{"formula": "hydroxylated (101) face of α-cristobalite SiO2 with 4.9 OH nm⁻² present as single silanols", "case": "band of the O-H stretch of weakly hydrogen-bonded OH bonded to Si (the higher in wavenumber of 2 such; 2 modes per cell) at the reacting site before the step Sn-O-H* + HfCl4 → Sn-O-HfCl3* + HCl (earlier: SnCl4 binds at O-H and loses Cl as HCl, then H2O replaces the grafted group's Cl with OH, releasing HCl (three times)), 1.6 nm² cell", "xc": "DFT-PBEsol", "remark": "such values missed their lab check in r2SCAN+rVV10", "intensity-weighted band center in the harmonic approximation [cm^-1]": 3609}